Calculated properties

DFT-PBEsol predicts that nitrogen-substituted HfO$_{2}$ in the antipolar orthorhombic Pbca structure (3.12% of anion sites substituted, compensating vacancies on 1.56% of oxygen sites) (Hf$_{32}$O$_{61}$N$_{2}$ supercell in its lowest-energy orientation, clamped to the 0% biaxially strained (001) plane of the polar phase) (remark: not checked against measurements) has a shortest edge length of the pseudo-cubic unit cell of 5.020 Å, an intermediate pseudocubic lattice constant of 5.054 Å and a largest of the three pseudocubic cell lengths of 5.224 Å. HSE06 on r2SCAN geometries predicts that an In atom (bonded to 5 O; 2.98 Å from the defect) at an O vacancy holding two H (charge +2; as one H on metal and a hydroxyl; the missing O was bonded to 2 In and 1 Zn; nearest metals Zn at 1.8 Å, In at 2.2 Å, In at 2.5 Å, In at 3.4 Å and In at 3.4 Å) in a-InZnO (In:Zn = 5:1) (remark: such values missed their lab check, which had only other elements; a learned potential made the glass) has a ¹¹⁵In NMR quadrupolar coupling parameter C_Q of 219 MHz. HSE06-D3(BJ)//r2SCAN+rVV10 gives the reaction O-ZnMe* + O3 → O-Zn(OOOMe)* (oxidant's insertion; following O-H* + ZnMe2 → O-ZnMe* + CH4; the grafted Zn is bonded to one O of the surface) on hydroxylated α-cristobalite SiO$_{2}$(101) with 4.9 single silanols per nm² (in-plane supercell area 1.63 nm²) (remark: not checked against measurements; its electronic state is in doubt; the surface has already gained unpaired spins) an adsorption energy of the reactant before it reacts (negative values mean binding) of -0.63 eV. RPBE+D4 gives the Ru(0001)/double-layer graphene coincidence interface containing F (interfacial area of 0.82 nm² per solute, 13:16 surface-cell matching, rotated 13.9°, strains of -1% and -1% applied to the graphene) (remark: the same calculation in r2SCAN missed its lab check; an idealized interface, with no sites tried inside the graphene; its dispersion energy is unsure; its electronic state is unsure) a Rice-Wang change in cleavage work per impurity atom (negative when embrittling), impurity left on the Ru side of the cleaved interface of -2.12 eV. DD-RSH-CAM predicts that a Pt dopant on a Ta site (Pt$_{Ta}$) in orthorhombic Ta$_{3}$N$_{5}$ (8f Wyckoff site, 6 N neighbours, mean distance 2.09 Å) (remark: spin-orbit coupling matters here, and is left out; less sure for a partly filled d or f shell) has a (-/3+) level relative to the valence band maximum of 1.12 eV and a (-/3+) level's depth below the conduction band minimum of 1.19 eV. rev-vdW-DF2 predicts that bond cleavage in CH$_{3}$OH* yielding CH$_{2}$OH* and H* on the (111) facet of Ir after preadsorption of 1.9 C5H4Et per nm² (slab cell with a surface area of 1.61 nm²) (remark: this method missed its lab check on clean surfaces' barriers; any barrier to entering the layer is left out) has an apparent activation energy relative to the gas-phase reactant of 0.15 eV. r2SCAN on r2SCAN+rVV10 geometries gives a surface N atom (bonded to 3 Si, and to Hf of the adsorbate; level with the adsorbate-free surface's top heavy atom; one of 2 alike) beside intact adsorbed HfCl4 on pristine β-Si$_{3}$N$_{4}$(10-10) (adsorbate coverage of 0.76 per nm²) (remark: partly dissociated, with a bond stretched by over 18%; at best metastable, as a reacted form is lower) a ground-state partial charge on N from Bader analysis of -2.25 e and a q$_{Bader}$(N) with the core hole (hole charge included) of -1.72 e. PBEsol ΔSCF on HSE06 geometries predicts that a Si atom (bonded to 4 O at 1.58 to 1.80 Å; 2.7 Å from the defect's centre; 3.3 Å into the amorphous SiO2 from the interface) at an O vacancy (charge +2; 5.2 Å into the amorphous SiO2 from the interface) in a stack of Si$_{3}$N$_{4}$ capped with SiO$_{2}$ (remark: atoms' shifts narrowly missed their lab check; one small model of the interface; the frozen core made Si's shifts 12% too large in test molecules) has a Si 2p ΔBE, final-state part (with defect minus without, same atom) of -0.24 eV. DFT-r2SCAN predicts that an O atom (bonded to 3 In and 1 Ga; 3.05 Å from the defect) at an O vacancy (charge 0; the missing O was bonded to 2 In and 2 Ga; nearest metals Ga at 1.6 Å, In at 2.1 Å, Ga at 2.2 Å, In at 2.4 Å and Ga at 3.4 Å) in a-InGaO (In:Ga = 2:1) (remark: such values missed their lab check; a learned potential made the glass; the structure isn't a minimum in HSE06; the sign means little, as η is near 1) has a ¹⁷O quadrupole coupling constant (C_Q) of -2.84 MHz and an EFG tensor asymmetry of 0.93. LDA on r2SCAN+rVV10 geometries predicts that a shorted metal/AlN/metal structure ((0001)-oriented wurtzite film, Ru(0001) electrodes) (8 cation planes thick, hcp Ru strained to fit the film, abrupt single-domain model, with 1/3 N removed for each outermost cation at its top interface, at the top electrode) (remark: the same calculation in r2SCAN+rVV10 missed its lab check; a band edge may be pinned at the Fermi level; includes any change in the interface's bonding) has a Δφ$_{Bn}$ on switching P from pointing toward the electrode to pointing away from it of 1.78 eV. LAK on r2SCAN geometries predicts that an In atom (bonded to 5 O at 2.09 to 2.27 Å) in a-InZnO (In:Zn = 1:1) (defect-free, melt-quenched sample 5) (remark: such values missed their lab check, which had only other elements; a learned potential made the glass) has a ¹¹⁵In NMR quadrupolar coupling parameter C_Q of -269 MHz. r2SCAN ΔSCF on r2SCAN+rVV10 geometries gives a C atom (bonded to 3 H and Al, and to Al of the surface; one of 2 alike) of intact adsorbed AlMe3 on AlN(0001) slab with three F adatoms per four first-layer Al atoms (adsorbate coverage of 1.00 per nm²) (remark: its lab check passed, but had no case like this; the slab has an unscreened polarization field; the slab's own field lowers the top's lines by roughly 0.55 eV against the substrate's; a bond of the surface opens) a C 1s binding energy (referenced to the vacuum level of the adsorbate-free surface, calibrated to one measured line) of 290.08 eV. HSE06 on r2SCAN geometries predicts that a Ga atom (with a share of the trapped electrons; neighbours O at 1.87, 1.90 and 1.91 Å; nearest metal Ga at 2.65 Å; 1.56 Å from the defect) at an O vacancy (charge 0; the missing O was bonded to 3 Ga; nearest metals Ga at 1.5 Å, Ga at 1.6 Å, Ga at 2.2 Å, Ga at 3.1 Å and Zn at 3.5 Å) in a-GaZnO (Ga:Zn = 5:1) (remark: such values missed their lab check; a learned potential made the glass) has a ⁷¹Ga quadrupolar coupling constant C_Q of -17.5 MHz and an EFG tensor asymmetry of 0.66. harmonic transition-state theory on optB88-vdW//rev-vdW-DF2 predicts that BH$_{3}$* decomposition to BH$_{2}$* and H* on the (110) face of molybdenum carrying 2.3 acetylacetonate groups per square nanometer (1.75 nm² cell, acac: acetylacetonate) (remark: the same calculation in rev-vdW-DF2 missed its lab check on clean surfaces' barriers; the layer has a lower arrangement that the search missed; the barrier may be too high, as the path starts above the reactants' lowest state; any barrier to entering the layer is left out) has a log10 of the reactive sticking probability at 300 °C, assuming no blocking by the layer of 0.0. PBEsol (partly with r2SCAN force constants) + T-matrix and Boltzmann transport gives a bromine atom occupying an arsenic lattice site in AsIn (+2 charge state, excluding phonon scattering by free carriers) (remark: the same calculation in r2SCAN missed its lab check on dopants that give free carriers; the defect's scattering is probably a little low; the host's gap nearly or wholly closes in this functional) a defect concentration at which κ$_{latt}$(300 K) is 10% below its defect-free value of 9.2e+18 cm^-3 and a defect concentration at which κ$_{latt}$(300 K) is 50% below its defect-free value of 1.5e+20 cm^-3. DFT-PBEsol gives the band of the bend of CH bonded to two C and Ru (the 2nd highest in wavenumber of 6 such; one mode per cell) at the reacting site after the step RuCp2 → C10H9Ru* + H* (RuCp2 dissociates at a C-H bond of a ring) on uncovered (0001) face of ruthenium (1.0 nm² per periodic cell) (remark: such values missed their lab check in r2SCAN+rVV10; the product may have lower forms) a vibrational frequency in the harmonic approximation of 1219 1/cm. a mean-field microkinetic model on optB88-vdW//rev-vdW-DF2 (worse than guessing on published processes) predicts that thermal atomic layer deposition of CoSi on the Co/Si-terminated CoSi(100) surface using Co(iPr-amd)_2 followed by SiH$_{2}$Cl$_{2}$ (doses: 10 Pa for 2 s then 100 Pa for 10 s, with 5 s purges, iPr-amd: N,N'-diisopropylacetamidinate) (remark: this model missed its lab check; growth from the precursor alone may be false; the precursor already loosens a ligand as it lands; the model has no sink for the precursor's carbon, so any that stays limits growth; some by-products' volatility is assumed; unlimited, CVD-like growth from an endless supply of gas, off the film's composition, with solid Si3N4 favoured) has a net Co growth per cycle at 400 °C of 32 atoms/nm² and a net Si growth per cycle at 400 °C of 64 atoms/nm². LAK on r2SCAN geometries predicts that an O atom (bonded to 1 Ga and 2 Zn; 1.76 Å from the defect) at interstitial H (charge +1; as a hydroxyl; nearest metals Zn at 2.4 Å, Ga at 2.5 Å, Zn at 2.6 Å, Zn at 2.6 Å and Zn at 2.8 Å) in a-GaZnO (Ga:Zn = 1:5) (remark: such values missed their lab check; a learned potential made the glass; includes a lasting rearrangement of the glass) has a ¹⁷O quadrupole coupling constant (C_Q) of 3.58 MHz. DFT-HSE06 gives the Sc-vacancy pair (Sc$_{Hf}$–Va$_{O}$) in ZrHfO$_{4}$ (Pc, monoclinic) (chemically ordered alloy, most stable configuration at every charge state) (remark: the supercell may bias an open shell's anisotropy; its two charges lie on unlike sites or axes; not checked against measurements) a defect level E(0/-1) − E$_{v}$, hydrostatic strain with ΔV/V₀ = -1.5% of 4.258 eV, a defect level E(0/-1) − E$_{v}$, hydrostatic strain with ΔV/V₀ = +1.5% of 4.293 eV, a (0/-1) charge transition level above the VBM at -2% biaxial strain in the (001) plane of 4.333 eV, a (0/-1) charge transition level above the VBM at +2% biaxial strain in the (001) plane of 4.237 eV, a CTL (0/-1) referenced to the valence band edge at -1% strain, uniaxial loading along [100] of 4.267 eV and a CTL (0/-1) referenced to the valence band edge at +1% strain, uniaxial loading along [100] of 4.279 eV. ωB97M-V/SMD//B3LYP-D4 gives the second intermediate in the aqueous cleavage of the Ge-N bond of GeF3-NH2 (a cluster model of the oxidised surface of a nitride of Ge) by HCl (3 further explicit waters, etchant at 1 mol/L, its parts already together, associative path; at this point: adduct) a Ge(central)–N(leaving) Wiberg index of 0.61, an intrinsic atomic orbital (IAO) charge on the Ge center of 1.71 e, an IAO partial charge of the leaving nitrogen atom of -0.76 e and a Ge-Cl Wiberg bond order (new bond) of 0.87. r2SCAN molecular dynamics gives one impact of a neutral 15 eV He atom on W(100) without adsorbates (0° off-normal, 0 K slab, initial line of flight 1.86 and 1.91 Å from two W atoms of the top layer, depth z positive into the slab from the outermost host atom) (remark: one trajectory, not a mean) an increase in potential energy at t = 0.5 fs of 0.06 eV, an increase in potential energy at t = 2.9 fs of 0.22 eV, an increase in potential energy at t = 5.4 fs of 0.60 eV, an increase in potential energy at t = 7.8 fs of 1.38 eV, an increase in potential energy at t = 10.4 fs of 2.93 eV and an increase in potential energy at t = 13.2 fs of 5.36 eV. RPBE//rev-vdW-DF2 predicts that Co(acac)2 adsorbed on Si-terminated CoSi2(111) precovered with 2.7 N(CH3)2 per nm² (1.49 nm² cell, acac: acetylacetonate) (remark: the same calculation in rev-vdW-DF2 missed its lab check on clean surfaces) has an adsorption energy, with more negative values meaning stronger binding of 1.20 eV and a change in adsorption energy relative to the clean surface (positive = weaker binding) of 0.52 eV. RPBE on r2SCAN geometries predicts that a Na dopant on a Si site (Na$_{Si}$) in IrSi (Pnma, orthorhombic) (chemical-potential range limited by precipitation of the pure elements or by vacancies forming spontaneously, without other compounds as competing phases) (remark: not checked against measurements; may not be converged with the cell's size) has a dissolution energy of Na from bulk Na (Ir-rich) of 2.28 eV and a dissolution energy of Na from bulk Na (Si-rich) of 3.61 eV. rev-vdW-DF2 predicts that the band of the twist of CH2 bonded to two C (one mode per cell) at the reacting site after the step O-H* + Si(nPr)Cl3 → O-Si(nPr)Cl2* + HCl on hydroxylated alpha-Al$_{2}$O$_{3}$ (0001) carrying 15.3 × 10¹⁴ bridging OH/cm² (1.4 nm² per periodic cell) (remark: not checked against measurements; the product may have lower forms) has an infrared band strength per cell for out-of-plane polarisation of 0.0 km/mol.